Simulation summary

ZnCo3Te4O12 [P-1] by MACE-MPA-0 (machine-learned potential) (remark: not the ground state) -> average volume per atom 12.7 Å^3/atom
AsP3Se6 [Cm] by PET-OMat-S+D3(BJ) (machine-learned potential) -> average volume per atom 21.9 Å^3/atom
Pr2Ag2O5 [C2/m] by PBEsol -> average volume per atom 13.7 Å^3/atom
CoCuP [P4/nmm] by PBEsol -> average volume per atom 11.2 Å^3/atom
HfZrMo2O10 [P-1] by r²SCAN -> average volume per atom 16.3 Å^3/atom
PtNiSi [P4/nmm] by PBEsol -> average volume per atom 12.5 Å^3/atom
In4ZrTe4 [P-1] by MACE-MPA-0 (machine-learned potential) -> average volume per atom 32.1 Å^3/atom
MnSn4Te5 [I4] by PBEsol -> average volume per atom 29.6 Å^3/atom
KScO2 [P63/mmc] by PBEsol -> average volume per atom 13.4 Å^3/atom
NiCu8Ga6 [R-3] by r²SCAN -> average volume per atom 13.7 Å^3/atom
Hf3Ru3Ge2Si [P-62m] by r²SCAN -> average volume per atom 15.9 Å^3/atom
HgAlGaSe2Te2 [C2] by r²SCAN -> average volume per atom 29.6 Å^3/atom
Sr2CaSnTe4 [P2/m] by PET-OMat-S (machine-learned potential) -> average volume per atom 35.6 Å^3/atom
Na6AsPS8 [Pm] by PET-MAD-S 1.6 (machine-learned potential) -> average volume per atom 26.3 Å^3/atom
Ba2NbN3 [C2/c] by PBEsol -> average volume per atom 19.5 Å^3/atom
BaSrPo2 [P4/mmm] by MS2 -> average volume per atom 42.8 Å^3/atom
palmierite-type K2PbMo2O8 by r²SCAN -> average volume per atom 16.7 Å^3/atom
V2Ru [Cmcm] by PBEsol -> average volume per atom 13.0 Å^3/atom
Ta8Ru [I4/mmm] by PET-OMAD-S (machine-learned potential) -> average volume per atom 17.1 Å^3/atom
Y8IrZn2 [C2/m] by r²SCAN -> average volume per atom 26.7 Å^3/atom
Zn2Sn2As3Sb [P1] by r²SCAN -> average volume per atom 26.8 Å^3/atom
CaPdAl2Si [Fmm2] by PET-MAD-S 1.6 (machine-learned potential) -> average volume per atom 18.6 Å^3/atom
Mn2Fe2Co [Cm] by PBEsol -> average volume per atom 10.1 Å^3/atom
Ir8Ni3 [C2/m] by r²SCAN -> average volume per atom 13.4 Å^3/atom